DFT results

hexagonal Al3Cu2PtZr3 (space group P-62m, hexagonal), (10-10) slab, 22.7 Å thin film; GAM (remark: doubtful: it includes the strain energy of another functional's geometry); surface formation energy 2.54 J/m2
orthorhombic AuPd2Hf2 (space group Cmcm, orthorhombic), (110) slab, 9.3 Å thin film; DFT-PBEsol; surface formation energy 1.93 J/m2
hexagonal OsHfAs (space group P-62m, hexagonal), (10-10) slab, 11.3 Å thin film; DFT-HSE06 (remark: doubtful: it includes the strain energy of another functional's geometry); surface formation energy 2.24 J/m2
orthorhombic GaIr2Ca2 (space group Immm, orthorhombic), (100) slab, 8.0 Å thin film; DFT-PBEsol; surface formation energy 1.33 J/m2
tetragonal Nb2TaGe2 (space group P4/mbm, tetragonal), (100) slab, 6.8 Å thin film; DFT-PBEsol; surface formation energy 2.40 J/m2
hexagonal ordered YTe0.5S0.5 (space group P63/mmc, hexagonal), (11-20) slab, 8.0 Å thin film; DFT-HSE06 (remark: doubtful: it includes the strain energy of another functional's geometry); surface formation energy 0.96 J/m2
tetragonal Ru2NdGe2 (space group I4/mmm, tetragonal), (100) slab, 8.4 Å thin film; DFT-r2SCAN; surface formation energy 2.02 J/m2
zircon-type LuVO4 (space group I41/amd), (100) surface, 7.0 Å film; HISS+SOC (remark: doubtful: it includes the strain energy of another functional's geometry); surface formation energy 0.61 J/m2
monoclinic Ga2InP3 (space group C2, monoclinic), (100) slab, 17.7 Å thin film; DFT-HSE06; surface formation energy 0.77 J/m2
orthorhombic Ni4Nb (space group Imma, orthorhombic), (001) slab, 6.1 Å thin film; DFT-PBEsol; surface formation energy 2.60 J/m2
orthorhombic Zn3Ca2Ge (space group Pmc21, orthorhombic), (110) slab, 7.6 Å thin film; DFT (LDA) (remark: doubtful: it includes the strain energy of another functional's geometry); surface formation energy 1.58 J/m2
trigonal InZn2Sb2 (space group P-3m1, trigonal), (11-20) slab, 6.5 Å thin film; DFT-HSE06 (remark: doubtful: it includes the strain energy of another functional's geometry); surface formation energy 0.44 J/m2
Sn2Si3C4Ge (space group Imm2), (010) surface, 3.4 Å film; DFT-PBEsol; surface formation energy 0.86 J/m2
double perovskite OsScCa2O6, (010) slab, 8.4 Å thin film; r2SCAN+D3(BJ)-ATM (remark: not the ground state; doubtful: it includes the strain energy of another functional's geometry); surface formation energy 1.76 J/m2
cubic NiAgRb2F6 (space group Fm-3m, cubic), (110) slab, 11.9 Å thin film; SevenNet-l3i5 (machine-learned potential); surface formation energy 0.47 J/m2
orthorhombic hafnium digermanide (HfGe2) (space group Cmcm, orthorhombic), (110) slab, 3.7 Å thin film; MACE-MPA-0 (machine-learned potential); surface formation energy 1.50 J/m2
rhombohedral MoBaF6 (space group R-3m, rhombohedral), (11-20) slab, 3.7 Å thin film; DFT-PBEsol; surface formation energy 0.19 J/m2
rhodium metal (Rh), (001) slab, 17.0 Å thin film; WC (remark: doubtful: it includes the strain energy of another functional's geometry); surface formation energy 2.80 J/m2
trigonal GaSrSiH (space group P3m1, trigonal), (11-20) slab, 8.3 Å thin film; DFT-PBEsol; surface formation energy 0.93 J/m2
hexagonal Al3Pd2Sc3Si (space group P-62m, hexagonal), (10-10) slab, 12.2 Å thin film; DFT-HSE06 (remark: doubtful: it includes the strain energy of another functional's geometry); surface formation energy 1.59 J/m2
tetragonal AlTa (space group I41/amd, tetragonal), (110) slab, 11.1 Å thin film; DFT-HSE06 (remark: doubtful: it includes the strain energy of another functional's geometry); surface formation energy 2.44 J/m2
orthorhombic Zn2NiSc3 (space group Cmmm, orthorhombic), (010) slab, 20.6 Å thin film; DFT-r2SCAN; surface formation energy 1.46 J/m2
rhombohedral CrTa12 (space group R-3m, rhombohedral), (10-11) slab, 9.2 Å thin film; DFT-HSE06 (remark: doubtful: it includes the strain energy of another functional's geometry); surface formation energy 2.62 J/m2
rhombohedral AgPd2RhSc4 (space group R-3m, rhombohedral), (10-10) slab, 4.0 Å thin film; SevenNet-0 (machine-learned potential); surface formation energy 1.20 J/m2